First-principles data

amorphous SiO2 surface bearing 4.1 OH groups per nm², reaction O-H* + MoOF4 → O-MoOF3* + HF at a full inhibitor layer of acetic acid (bound by AcOH + OH* → C2H3O2* + H2O; 3.4 per nm²), less one molecule per cell,, 1.45 nm² supercell, gas pressure 10 Pa | transition-state theory on ωB97M-V//r2SCAN+rVV10 (remark: not checked against measurements; one patch of a glass that a learned potential made; the slab has a lower form; with estimated vibrations) | log10 of the rate constant of the reaction from the adsorbed state in s⁻¹ (400 °C): 4.1